Calculated properties

## yttrium orthoborate (YBO3) (space group Pnma), element: O
DFT (r2SCAN) results
avg. screening shift (O 1s): 2.52 eV

## NiTeO4 (space group P2_1/c), element: O
DFT (r2SCAN) results
avg. screening shift (O 1s): 1.43 eV